| compound | symmetry | system | theory | D(E) averaged from about 0.2 eV below to about 0.2 eV above EF [states/eV per atom] | degree of spin polarisation around EF [%] | maximum site-projected spin moment [μ_B] |
|---|---|---|---|---|---|---|
| CoPt2Ni | I4/mmm, tetragonal | (100) facet, 5.7 Å thick film | DFT-r2SCAN | 0.741 | -58.51 | 2.298 |